Calculated properties

compound & symmetry & system & method & remark & result \\
\hline
orthorhombic Au$_{14}$CuGe & Amm2, #38 & neutral Au-site vacancy ($\mathrm{V_{Au}}$) (site 4 of 7), 32-atom cell, chemical potentials of the pure elements & LDA & doubtful: it includes the strain energy of another functional's geometry & formation energy 0.80 eV \\
tetragonal LaAgOSe & P4/nmm, #129 & (100)-oriented surface, 6.1 Å slab & HISS & - & ionization potential (IP) 4.20 eV \\
L12 TaRh$_3$ & - & Al dopant on a Rh site ($\mathrm{Al_{Rh}}$), dopant: Al, 16.7% & MS-PBEl & - & DOS within ~0.4 eV of E$_F$ 0.499 states/eV per atom \\
tetragonal Zr$_2$VSi$_2$ & P4/mbm, #127 & (100)-oriented surface, 6.6 Å slab & r²SCAN & - & DOS within ~0.2 eV of E$_F$ 0.374 states/eV per atom; spin polarization near E$_F$ -29.34 %; maximum local spin moment 2.286 Bohr magnetons \\